Computed values

Formula  Symmetry  Case  Method  Remark  Result
thermal ALD of Ru on Ru(10-11) from Ru(acac)2(CO)2, then CH3OH  -  doses: 10 Pa for 2 s then 100 Pa for 10 s, with 5 s purges, acac: acetylacetonate  a mean-field microkinetic model on optB88-vdW//rev-vdW-DF2 (worse than guessing on published processes)  this model missed its lab check; the precursor already loosens a ligand as it lands; the model has no sink for the precursor's carbon, so any that stays limits growth; no growth of Ru, with solid C favoured; that may be false, as this functional puts deposition too far uphill  net areal density of Ru atoms added per cycle at 100 °C 0.00 atoms/nm²; net areal density of Ru atoms added per cycle at 200 °C 0.00 atoms/nm²; net areal density of Ru atoms added per cycle at 300 °C 0.00 atoms/nm²; net areal density of Ru atoms added per cycle at 400 °C 0.00 atoms/nm²
homogeneous gas reaction in which MoHF5 and AlH3 swap ligands to yield MoH2F4 and AlH2F  -  -  ωB97X-D3(BJ)  -  distance between the newly bonded Al and F atoms in the second product 1.66 angstrom; Mayer's bond order for the new aluminum-fluorine bond in the second-listed product 1.08; partial atomic charge of aluminum in the second product (Hirshfeld method) 0.61 e
aqueous-phase hydrolysis of the Ti-O linkage by H3O⁺ in the Ti(OH)F2-OTi(OH)3 cluster representing TiO2  -  reactants plus 3 explicit H2O, etchant conc. 1 M, hydrolysis route  ωB97M-V/C-PCM//B3LYP-D4  this method missed its lab check; the metal has fewer neighbors than in many solids, so may react far more easily than its film; the metal may hold too few waters; ωB97M-V's barriers on metals are below measured ones; forms with a further bridge, which can be much lower, were left out  Gibbs free energy barrier at 25 °C (largest rise from the reactants or any preceding minimum) 52.0 kJ mol⁻¹; common logarithm of the transition-state theory (TST) rate per bond per second in 1 molar etchant at 25 °C 3.7
hexagonal La2O3  P-3m1  interstitial H, charge -1, D3d symmetry  HSE06 at r2SCAN's lattice  -  mean bond length d_H–O from the defect H to its 6 nearest O atoms (70-atom host supercell, 1×1×1 k-mesh) 2.555 angstrom
*HCOOH → *HCOO + *H on CH2CHCHCH2*-precovered Mo(110), 1.8 CH2CHCHCH2* nm⁻²  -  lateral cell area: 1.12 nm²  harmonic transition-state theory on RPBE//rev-vdW-DF2  the layer has a lower arrangement that the search missed; any barrier to entering the layer is left out  log10 γ (reaction probability per gas-phase collision with the surface, no blocking by the layer, 300 °C) -3.6
Si2N2O  Cmc21  Al on Si's site next to C on N's site, charge 0, C1 symmetry  PBEsol at r2SCAN's lattice  -  interatomic distance d_C–Si from the defect C, averaged over 2 adjacent Si atoms 1.812 angstrom
reaction Ti(N(CH3)2)2Cl2* + H* → Ti(N(CH3)2)2Cl* + HCl* on Si/Ti-terminated Ti5Si3(0001)  -  -  RPBE//rev-vdW-DF2  this method puts whole depositions too far uphill; the program warned about an electronic state  surface reaction energy ΔE, each adsorbate in its own cell 2.07 eV
amorphous In-Zn-O with In:Zn = 1:1  -  O atom (bonded to 2 In and 2 Zn; 3.20 Å from the defect) at an O vacancy (charge 0; the missing O was bonded to 2 In and 2 Zn; nearest metals In at 1.4 Å, Zn at 1.7 Å, In at 2.6 Å, Zn at 2.7 Å and Zn at 3.0 Å)  LAK on r2SCAN geometries  such values missed their lab check; a learned potential made the glass; it may ionize in a larger cell  ¹⁷O quadrupolar coupling constant C_Q -2.42 MHz
(101)-oriented alpha-cristobalite SiO2 with 4.9 Q3 Si-OH surface sites per nm²  -  band of the Hf-O stretch of OH bonded to Hf (mixed with the motion of the slab's own bonds; one mode per cell) at the reacting site after the step O-HfBr3* + H2O → O-HfBr2(OH)* + HBr (earlier: HfBr4 binds at O-H and loses Br as HBr), A_cell = 1.6 nm²  rev-vdW-DF2  not checked against measurements; the product may have lower forms; less sure, as it couples to atoms that were held  integrated IR absorption intensity per cell, polarised along the surface normal 3.7 km/mol
zinc-blende SiGe  F-43m  Re on Si's site, an ordered alloy, charge +1, spin 1, about Td symmetry, nucleus: Si with 4 Ge at 2.40 Å, 7.85 Å from the atom with the most spin, mean of 12 alike  DD-PBE0 on HSE06 geometries  the isotropic part lacks core polarization  ²⁹Si Fermi contact term -0.67 MHz; b(²⁹Si) (A∥ = a + 2b) 0.10 MHz
amorphous In-Ga-Zn-O (In:Ga:Zn = 10:1:1)  -  Zn atom (bonded to 4 O at 1.92 to 2.03 Å), pristine, quenched model 5  r2SCAN with semicore states  such values missed their lab check; a learned potential made the glass  ⁶⁷Zn NQCC (C_Q) 20.2 MHz
bare Ti(0001)  -  ordered monolayer of the carboxylic acid C5H10O2 (R-COOH → RCOO* + ½ H2, R = butyl), 5.39 molecules per nm², 2 per cell  optB88-vdW on rev-vdW-DF2 geometries  not checked against measurements; r2SCAN+rVV10's magnetism here may be an artefact; noisy by about 0.05 eV  WF of the uncoated surface 4.58 eV
gaseous Sc(iPr)Cl2  -  name: dichloro(isopropyl)scandium  CCSD(T)//ωB97X-D3(BJ)  not checked against measurements  vertical ionisation energy (VIE) 8.82 eV; adiabatic ionisation potential (AIP) for forming the rearranged cation 8.04 eV; EA_v 0.65 eV; adiabatic electron affinity EA_ad (anion undergoes rearrangement) 1.08 eV; vertical detachment energy of the rearranged anion 1.50 eV
hexagonal gallium mononitride  -  pair made of a hydrogen interstitial defect and a tin atom occupying a gallium lattice site, charge +1, spin 1/2, about Cs symmetry, nucleus: N with 1 H at 1.03 Å and 3 Ga at 1.97 Å, 2.54 Å from the atom with the most spin  r2SCAN on HSE06 geometries  this charge is never the stable one; in a test radical the isotropic part was over 25% off the all-electron value  ¹⁴N Fermi contact hyperfine constant 110 MHz; nitrogen-14 anisotropic hyperfine parameter (A∥ − a)/2 1.47 MHz
substitutional Ir on one Al site 5.4 Å below the Al-terminated Al3Ti(110) surface  -  -  BEEF-vdW on rescaled rev-vdW-DF2 geometries  the same calculation in rev-vdW-DF2 missed its lab check on pure metals  substitution energy E_sub (Ir on the Al site, elemental solid reference states) -0.41 eV
reaction Ti(CH3CH(CH3)O)4* + H* → Ti(CH3CH(CH3)O)3* + CH3CH(CH3)OH* on Si-terminated C54-TiSi2(111) precovered with 13.2 H per nm²  -  lateral cell area: 1.82 nm²  optB88-vdW//rev-vdW-DF2  the same calculation in rev-vdW-DF2 missed its lab check on clean surfaces' barriers; the layer has a lower arrangement that the search missed; the surface itself rearranges; the layer rearranges into a higher form than its reference, and a lower one may exist; the search may have missed a lower arrangement of the layer; may include a further rebuilding of the surface; the clean surface's value is doubtful; the barrier may be too low, as DFT didn't follow the whole path; the clean surface's cell may differ in width; it binds differently on the clean surface  ΔETS relative to the clean surface (gas-phase reference for both) -0.15 eV
a 2-atom Ni cluster on Si(111), with one H on each top Si atom  -  lowest form found, including any reaction with the surface  rev-vdW-DF2  the same calculation in r2SCAN+rVV10 missed its lab check; an atom lies within the surface; the lowest form lies wholly beneath the top layer; it reacts with the surface, and a lower structure may well be missing  energy per atom above the bulk-metal reference 0.80 eV
W diffusion along the coincidence interface of Mo(110) with Ti-terminated TiN(111)  -  matched at 14:13 surface cells, rotated by 0.8°, TiN strained by 0.2% and -2.7%  RPBE  the same calculation in r2SCAN missed its lab check; an idealized interface  activation energy for diffusion along [-111] (including any defect formation energy) 3.97 eV; activation energy for diffusion along [1-12] (including any defect formation energy) 3.97 eV; activation energy difference relative to bulk diffusion, along the easiest direction -0.24 eV; effective boundary activation energy with segregation, Qgb + E_seg, minus the bulk activation energy (lowest-Q direction) -0.23 eV
wet-chemical oxidation of the Ge-Ge bond in the germanium model cluster Ge(OH)3-GeH3 by aqueous H2O2 containing F⁻  -  3 extra explicit H2O, preassociated etchant at 1 mol/L, multistep oxidation  r2SCAN-D4/SMD//B3LYP-D4  this method missed its lab check; the change with temperature is unreliable; ωB97M-V's barriers for Ge and SiGe are far above those from measured etch rates  lg(k/s⁻¹) per bond from Eyring theory at 80 °C and c(preassociated etchant) = 1 mol/L 2.3
bulk ZrF4  C2/c  etch reaction ZrF4(s) + NMe3(g) → ZrF4(NMe3)(g)  HSE06-D3(BJ)//r2SCAN+rVV10  only r2SCAN+rVV10 has a lab check's verdict  ΔE_rxn per atom removed (overall reaction) 1.17 eV
4H-carborundum  P6_3mc  pair made of a silicon vacancy and an arsenic atom occupying a silicon lattice site, h and k Si sites, moment 3 μB for q = 0 and 2 μB for q = -1, metastable structure for q = -1  r2SCAN meta-GGA  the same atoms are lower as another defect; the spin is unsure; such barriers missed their lab check, and real ones can be far lower  Marcus-theory energy barrier to electron capture, initial charge 0 0.64 eV; classical h⁺ capture barrier (CCD curve crossing, q_initial = -1) 1.56 eV; Marcus-theory energy barrier to hole capture, initial charge -1 1.52 eV
amorphous In-Ga-O with In:Ga = 1:5  -  Ga atom (bonded to 6 O; to 5 O without the defect; 2.67 Å from the defect) at interstitial H (charge -1; as a hydroxyl; nearest metals Ga at 2.3 Å, Ga at 2.7 Å, Ga at 2.7 Å, Ga at 2.7 Å and In at 2.8 Å)  r2SCAN meta-GGA  such values missed their lab check; a learned potential made the glass; metals trap two of the electrons, and in HSE06 such forms are almost never as stable as charge +1; includes a lasting rearrangement of the glass  C_Q(⁷¹Ga) 24.6 MHz; η (EFG) 0.35
dissociation of adsorbed C2H2 into 2 adsorbed CH on the Al-terminated NiAl(100) surface  -  -  optB88-vdW//rev-vdW-DF2  the same calculation in rev-vdW-DF2 missed its lab check  activation barrier relative to the adsorbed reactant 1.91 eV; transition-state energy relative to the gas-phase reactant -1.24 eV
free-standing (-111) slab of monoclinic (P21/c) ZrO2 with 6 cation layers  -  no surface passivation, Nd incorporated mid-film on Zr sites, 2 per 44 Å² cell along with 1 oxygen vacancy  LDA on r2SCAN+rVV10 geometries  not checked against measurements  Nd solution energy with hexagonal Nd2O3 as source and monoclinic ZrO2 as sink 0.646 eV per Nd; absolute value of the change in the vacuum potential jump on dopant incorporation 0.26 eV
clean TiN(100)  -  ordered monolayer of the sulfonic acid C10H5F17O3S (R-SO3H → RSO3* + ½ H2, R = 1H,1H,2H,2H-perfluorodecyl), 2-molecule cell, 3.74 molecules/nm²  optB88-vdW on rev-vdW-DF2 geometries  this kind of calculation missed its lab check; such changes were mostly too negative; noisy by about 0.05 eV  WF shift vs. uncoated substrate 2.29 eV
anatase titanium(IV) oxide  -  chromium atom occupying a titanium lattice site, charge -1, spin 3/2, about D2d symmetry, nucleus: Cr with 6 O at 1.97 to 1.98 Å, part of the defect and with the most spin  HSE06 hybrid DFT  -  net spin within the atom's Voronoi cell 2.799 electrons; Ns↑ − Ns↓ in the atom's PAW sphere 0.020 electrons; p-orbital spin population in the atom's PAW sphere 0.027 electrons; d contribution to the site's PAW-sphere spin magnetisation 2.775 electrons
periclase (magnesium monoxide)  -  cadmium atom occupying a magnesium lattice site, charge +1, spin 1/2, about D2h symmetry, nucleus: Mg with 6 O at 2.06 to 2.15 Å, 2.15 Å from the atom with the most spin, mean of 4 alike  DD-PBE0 on HSE06 geometries  -  CQ(²⁵Mg) 1.61 MHz; net spin within the atom's Voronoi cell -0.004 electrons
Ni2AuSn4  R-3m  -  r2SCAN + SOC  not checked against measurements  ballistic conductance per unit area across the (0001) plane 0.413 ×10¹⁵ S/m²; ballistic conductance per unit area across the (10-10) plane 0.661 ×10¹⁵ S/m²; ballistic conductance per unit area across the (11-20) plane 0.640 ×10¹⁵ S/m²; ballistic conductance per unit area across the (10-11) plane 0.659 ×10¹⁵ S/m²; direction-averaged specific Sharvin conductance 0.568 ×10¹⁵ S/m²
In2O3 (Ia-3) with Se on 1.04% of the O sites (4.8×10²⁰ cm⁻³)  -  periodic array of neutral dopants, at the undoped r2SCAN lattice, no spin-orbit coupling  TASK on r2SCAN geometries  not checked against measurements  ΔE_VBM (doped minus undoped, host cores aligned) -0.009 eV; unfolded spectral weight of the valence band maximum 94 %; percentage contribution of selenium to the valence band maximum (VBM) 0.3 %; doping-induced conduction band edge shift (aligned at the host cores) 0.036 eV; Bloch character retained by the conduction band edge 98 %; proportion of the CBM wavefunction residing on Se 0.6 %
gaseous VBr  -  name: vanadium monobromide  G0W0@ωB97X-D3(BJ)//ωB97X-D3(BJ)  not checked against measurements  EB of occupied level 1 (numbered from the HOMO, degenerate levels grouped) 7.5 eV; EB of occupied level 2 (numbered from the HOMO, degenerate levels grouped) 8.4 eV; EB of occupied level 3 (numbered from the HOMO, degenerate levels grouped) 9.5 eV; EB of occupied level 4 (numbered from the HOMO, degenerate levels grouped) 9.8 eV; EB of occupied level 5 (numbered from the HOMO, degenerate levels grouped) 10.3 eV; EB of occupied level 6 (numbered from the HOMO, degenerate levels grouped) 10.7 eV
wurtzite AlN  P63mc  Si on Al's site next to a vacancy of N, charge -3, spin 1/2, about Cs symmetry, nucleus: Al with 4 N at 1.83 to 2.03 Å, 2.77 Å from the atom with the most spin  HSE06 hybrid DFT  the isotropic part lacks core polarization  smallest-magnitude principal value of the ²⁷Al hyperfine tensor -5.27 MHz; intermediate-magnitude principal value of the ²⁷Al hyperfine tensor -5.70 MHz; principal ²⁷Al hyperfine coupling of largest magnitude -5.84 MHz
wurtzite indium mononitride  -  oxygen interstitial defect, q = +1, spin S = 1/2  HSE06 hybrid DFT  from a small supercell, whose images affect the defect strongly  minimum oxygen–nitrogen separation r_min 1.35 angstrom; O–In interatomic distance (2 closest In neighbours) 2.17 angstrom